Computed values

Au2BaSb2 in P2_1/m / optB86b-vdW (remark: doubtful: it includes the strain energy of another functional's geometry) / heat of formation: -0.6 eV per atom
AuHfTi2 in P4/mmm / r2SCAN+SOC / heat of formation: -0.3 eV per atom
BaGe6Pt2Sr in Amm2 / MS-PBEl / heat of formation: -0.7 eV per atom
HfNiPdPt in Pmmm / DFT-HSE06 (remark: doubtful: it includes the strain energy of another functional's geometry) / heat of formation: -0.9 eV per atom